crystal; system; functional; remark; result
bare Cu2O(111); ordered monolayer of the carboxylic acid C3H6O2 (R-COOH → RCOO* + H*, R = ethyl, H* on a surface anion), 3.23 molecules per nm², 1 per cell; rev-vdW-DF2; "a non-stoichiometric surface may be more stable; protons moved, so the layer isn't quite the equation's product; includes a rearrangement of the surface"; "mean number of bonds to the surface 1 per molecule; bond length from the molecule's O to the surface's Cu 1.87 Å"
O-site F in amorphous In-Ga mixed oxide ([In]:[Ga] = 3:1); threefold O site in the pristine host, with Ga at 1.82 Å and In at 2.23 and 2.24 Å; r2SCAN meta-GGA; "a learned potential made the glass; not checked against measurements; one site in one model; in a larger cell the conduction band may take its electrons"; transition level below conduction band (+1/-1) -1.59 eV